Simulation summary

| Formula | Symmetry | Functional | Depth of the other spin channel's band edge below the valence band maximum [eV] | Opposite-spin conduction band edge above the CBM [eV] |
|---|---|---|---|---|
| Ac$_3$FeO$_6$ | Cmc2$_1$ | r2SCAN+U | 0.37 | 0.50 |
| C$_{14}$H$_{20}$Co$_3$N$_{22}$O$_{10}$ | P$\bar{1}$ | r2SCAN+rVV10 | 0.19 | 0.93 |
| Li$_6$Fe$_5$O$_{12}$ | C2 | r2SCAN+U | 0.38 | 1.06 |
| Cs2Sr2NpO6 | C2/m | r2SCAN+U | 0.14 | 0.15 |
| LaBePuN$_3$ | P$\bar{1}$ | r²SCAN | 0.86 | 0.27 |
| Na$_3$Mn$_3$GeO$_8$ | C2/m | r2SCAN+U | 0.18 | 0.05 |
| NaLiUBr$_6$ | P$\bar{3}$1c | r2SCAN+U | 0.75 | 1.00 |
| Pb$_2$Mn$_3$O$_8$ | C2/m | r2SCAN+U+rVV10 | 0.02 | 0.73 |
| RbKMnCl$_6$ | P312 | r2SCAN+U+rVV10 | 0.01 | 1.75 |
| Zn$_2$CoPoO$_6$ | C2/c | r2SCAN+U | 0.11 | 0.02 |
| LiTlMoCl6 | C2 | r2SCAN+U+rVV10 | 0.14 | 1.30 |
| TlCuScF$_6$ | C2 | r2SCAN+U | 0.03 | 2.90 |